Calculated properties

1. Li3Cu3Zn2Al6SeS13 [P1]: HSE06 enthalpy of formation -1.16 eV atom⁻¹
2. BaCs₂F₄ [#139]: r2SCAN enthalpy of formation -3.34 eV atom⁻¹